DFT results

At the HSE06-D3(BJ)//r²SCAN+rVV10 level, the etch step (*O)2Si(OH)2 + H2O(g) → (*O)Si(OH)3 + *OH (H2O breaking the Si-O back bond; once the site has reacted with 1 H2O) on amorphous SiO2 slab terminated with OH at an areal density of 4.1 nm⁻² (reacting Si initially has O nearest neighbors at 1.62, 1.63, 1.63 and 1.64 Å and loses its bond to the one at 1.63 Å, 1.45 nm² cell) (remark: r2SCAN+rVV10 missed its lab check on barriers; a higher saddle may lie on the way; one patch of a glass that a learned potential made; one site of one small amorphous model; the surface is metastable, as it has a lower form) shows a barrier height ΔE‡ above the adsorbed pre-reaction complex of 1.82 eV, an energy of the transition state with respect to the infinitely separated reactants of 1.09 eV and a reverse barrier of 1.53 eV.
At the RPBE//r²SCAN+rVV10 level, the reaction GeH4(g) → GeH3* + H* (dissociative adsorption) at two neighbouring atoms of a step's edge (bare Si and bare Si) on otherwise H-covered 4H-SiC(000-1) with bilayer steps (2.62 nm² cell) (remark: r2SCAN+rVV10 missed its lab check on barriers; a barrierless path may exist; a spin crossing wasn't calculated; a structure isn't fully relaxed; its electronic state is in doubt) shows a ΔE‡ (from the adsorbed state) of 0.09 eV, an ETS − E(separated reactants) of 0.18 eV and an overall barrier height, largest energy difference between any state and a later, higher one of 0.18 eV.
According to HSE06-D3(BJ)//r²SCAN+rVV10, the reaction PH3 → PH2* + H* (with the H going to the surface's N, opening one of the surface's Si-N bonds) on a-Si3N4 with 4.3 NH2/nm² and 4.3 NH/nm² (slab cell with a surface area of 1.16 nm²) (remark: r2SCAN+rVV10 missed its lab check on barriers; an unconfirmed saddle; its edge-sharing tetrahedra may be unusually reactive; one patch of a glass that a learned potential made; the saddle may be that of another motion; the slab has a lower form) has a barrier height measured from the adsorbed state of 1.00 eV and an energy of the transition state with respect to the separated reactants of 0.56 eV.
At the r²SCAN+rVV10 level, the reaction AsH3(g) → AsH2* + H* (dissociative adsorption; AsH2 goes to the Si atom and H to the Sn atom) at the two atoms of one dimer (bare Si and bare Sn) on clean Si(001)-2x1 (lateral cell area of 2.36 nm²) (remark: this method missed its lab check on barriers; a lower path may exist) shows a ΔE‡ (from the adsorbed state) of 0.92 eV, an ETS − E(separated reactants) of -0.23 eV and a reverse barrier of 1.49 eV.
At the HSE06-D3(BJ)//r²SCAN+rVV10 level, the reaction aniline → NHPh* + H* (by N-H scission, opening one of the surface's Si-Ge bonds) on Si0.5Ge0.5(100)(2×1) at 1 ML H coverage (one H on each dimer atom) (slab cell with a surface area of 1.22 nm²) (remark: r2SCAN+rVV10 missed its lab check on barriers; one random arrangement of the alloy) shows a barrier height measured from the adsorbed state of 0.90 eV and an energy of the transition state with respect to the separated reactants of 0.39 eV.
At the optB88-vdW//r²SCAN+rVV10 level, the reaction Hf(OiPr)4 → Hf(OiPr)3* + OiPr* (Hf(OiPr)4 = tetraisopropoxohafnium) on a-Al2O3 slab with 7.2 surface OH per nm² (slab cell with a surface area of 2.22 nm²) (remark: r2SCAN+rVV10 missed its lab check on barriers; a higher saddle may lie on the way; an unconfirmed saddle; includes a surface proton's move; one patch of a glass that a learned potential made; other bonds change too; the saddle may be that of another motion; the slab has a lower form) shows a barrier height measured from the adsorbed state of 0.14 eV.
At the RPBE//r²SCAN+rVV10 level, the etch step (*Ge)2(*GeH)SiH + HCl(g) → (*Ge)2SiHCl + *GeH2 (HCl breaking the Si-Ge dimer bond; Ge in place of three of the site's Si neighbours) on dimer-reconstructed Si(100)-(2×1) surface with each dimer atom capped by one H (A = 1.18 nm² per surface cell) (remark: r2SCAN+rVV10 missed its lab check on barriers) shows a barrier height measured from the adsorbed state of 1.47 eV, an ETS − E_separated reactants of 1.56 eV, a reverse barrier of 1.88 eV and a maximum energy climb along the reaction path, from any state to a later one of 1.56 eV.
According to r²SCAN+rVV10, the reaction Si(NCO)4 → Si(NCO)3* + NCO* on bare Mo(110) slab (slab cell with a surface area of 1.12 nm²) (remark: this method missed its lab check on barriers) has a barrier height measured from the adsorbed state of 0.97 eV and an energy of the transition state with respect to the separated reactants of -4.20 eV.
At the RPBE//r²SCAN+rVV10 level, the reaction H* + H* → H2(g) (recombinative desorption) at neighbouring atoms of two dimers in one row (Ge-H and Ge-H) on H-covered Ge(001)-2×1 with one As atom in place of the first atom's dimer partner (As with no H attached, in-plane cell area 2.56 nm2) (remark: r2SCAN+rVV10 missed its lab check on barriers) shows an energy barrier of 1.39 eV and a reverse barrier height with respect to the products in their adsorbed state of 0.38 eV.
According to HSE06-D3(BJ)//r²SCAN+rVV10, the reaction Mo(CO)6 → Mo(CO)5* + CO on a-MoO3 with 4.1 OH/nm² (Mo native oxide model) (slab cell with a surface area of 1.46 nm²) (remark: r2SCAN+rVV10 missed its lab check on barriers; from a constrained structure, not a true saddle; one patch of a glass that a learned potential made) has a barrier height measured from the adsorbed state of 1.46 eV and an energy of the transition state with respect to the separated reactants of 0.78 eV.
At the rev-vdW-DF2//r²SCAN+rVV10 level, the reaction O-H* + MoO2(acac)2 → O-MoO(OH)(acac)2* (MoO2(acac)2 = bis(acetylacetonato)dioxomolybdenum) on a-TiO2 slab with 4.1 surface OH per nm² (slab cell with a surface area of 1.46 nm²) (remark: r2SCAN+rVV10 missed its lab check on barriers; a higher saddle may lie on the way; a lower path may exist; a lower, reacted state exists; one patch of a glass that a learned potential made) shows a barrier height measured from the adsorbed state of 1.21 eV.
According to r²SCAN+rVV10, the reaction C4H10N* → C4H9* + HN* at a full inhibitor layer of butylamine (bound by BuNH2 → C4H10N* + ½ H2; 6.1 per nm²) on bare Cu(111) slab (slab cell with a surface area of 1.48 nm²) (remark: this method missed its lab check on layers' densities and losses) has an energy barrier of 2.13 eV.
According to optB88-vdW//r²SCAN+rVV10, the reaction benzotriazole → C6H5N3* (with its ring open) on bare Ru(0001) (1.01 nm² cell) (remark: r2SCAN+rVV10 missed its lab check on barriers) has a barrier height measured from the adsorbed state of 0.12 eV and an energy of the transition state with respect to the separated reactants of -2.34 eV.
According to r²SCAN+rVV10, the reaction Hf-O + H2 → Hf-H + H-O of one molecule with one Hf-O bond in amorphous HfO2 (at one 2 Å bond picked as typical, with the attacked Hf bonded to 5 O, and the leaving O to 4 Hf at angles of 102°, 108° and 123° to the bond) (remark: barely checked against measurements; a learned potential made the glass; other bonds change too; probably about 0.2 eV too low, to judge by coupled cluster on molecules; the search is unsure in glasses with a metal; includes the molecule's move from another atom, where it may react more easily; the attacked bond doesn't fully break; a higher saddle may lie on the way) has a reaction barrier measured from the molecule's most stable state beside the bond of 0.73 eV.
According to HSE06-D3(BJ)//r²SCAN+rVV10, the reaction H* + H* → H2(g) (recombinative desorption) at the two atoms of one dimer (Si-H and Si-H) on otherwise clean Si0.75Ge0.25(001)-2×1 (lateral cell area of 2.41 nm²) (remark: r2SCAN+rVV10 missed its lab check on barriers; one random arrangement of the alloy) has an energy barrier of 2.42 eV and a reverse barrier height with respect to the products in their adsorbed state of 0.52 eV.
According to ωB97M-V//r²SCAN+rVV10, the reaction N-H* + Hf(NEtMe)4 → N-Hf(NEtMe)3* + HNEtMe (Hf(NEtMe)4 = tetrakis(ethylmethylamido)hafnium) on AlN(0001) with 0.75 ML NH2 + 0.25 ML NH3 on the surface Al atoms (slab cell with a surface area of 1.00 nm²) (remark: r2SCAN+rVV10 missed its lab check on barriers; crowded by its periodic images; the polar slab has an unscreened field) has a barrier height measured from the adsorbed state of 1.02 eV and an energy of the transition state with respect to the separated reactants of -0.11 eV.
According to optB88-vdW//r²SCAN+rVV10, the reaction Ge-H* + SiMe3(NMe2) → Ge-SiMe3* + HNMe2 (SiMe3(NMe2) = (dimethylamino)trimethylsilane) on Ge(100)-(2×1), with one H on each dimer atom (1.28 nm² cell) (remark: r2SCAN+rVV10 missed its lab check on barriers) has a barrier height measured from the adsorbed state of 0.76 eV and an energy of the transition state with respect to the separated reactants of 0.15 eV.
According to RPBE//r²SCAN+rVV10, the reaction Mg(C5H5)2(g) → MgC5H5* + C5H5* (dissociative adsorption; MgC5H5 goes to the P atom and C5H5 to the Ga atom) at two bonded surface atoms (bare Ga and bare P) on unpassivated clean GaP(110) surface (lateral cell area of 1.25 nm²) (remark: r2SCAN+rVV10 missed its lab check on barriers; the saddle covers only part of the step) has a ΔE‡ (from the adsorbed state) of 0.73 eV, an ETS − E(separated reactants) of 0.96 eV, a reverse barrier of 0.29 eV and an overall barrier height, largest energy difference between any state and a later, higher one of 0.96 eV.
At the rev-vdW-DF2//r²SCAN+rVV10 level, the reaction OH* + BuSH → SBu* + H2O (BuSH = butanethiol) on model Ru native oxide: disordered RuO2 overlayer on Ru(0001), 3.8 OH per nm² (slab cell with a surface area of 1.57 nm²) (remark: r2SCAN+rVV10 missed its lab check on barriers; its electronic state is in doubt; one patch of a glass that a learned potential made) shows a barrier height measured from the adsorbed state of 0.86 eV and an energy of the transition state with respect to the separated reactants of -0.63 eV.
According to ωB97M-V//r²SCAN+rVV10, the reaction O-ZrCl3* + H2O → O-ZrCl2(OH)* + HCl (co-reactant's ligand exchange; following O-H* + ZrCl4 → O-ZrCl3* + HCl; the grafted Zr is bonded to one O and one OH of the surface) on amorphous InGaZnO4 with an areal OH density of 6.9 groups/nm² (lateral cell area of 1.16 nm²) (remark: r2SCAN+rVV10 missed its lab check on barriers; a higher saddle may lie on the way; one patch of a glass that a learned potential made; other bonds change too; the reference surface relaxed to a lower form) has a ΔE‡ (from the adsorbed state) of 1.04 eV, an ETS − E(separated reactants) of 0.20 eV, a reverse barrier height with respect to the products in their adsorbed state of 0.10 eV and a ΔE‡_overall, largest rise from any state to a subsequent one, desorption step included of 1.25 eV.
According to r²SCAN+rVV10, the etch step HCl(g) → Cl (on 1 Zn) + H (on 1 O) (HCl splitting its H-Cl bond, starting over Zn and O) on bare WZ ZnO (10-10) surface (1.34 nm² slab model) (remark: not checked against measurements; no saddle was found) has an E_act (measured from the beginning of the reaction pathway) of 0.00 eV.